Computed values

formula; symmetry; functional; remark; computed band gap E_g [eV]
Rb2NdTbS4; P2/m, no. 10; HSE06 hybrid DFT; 4f levels left out; 3.12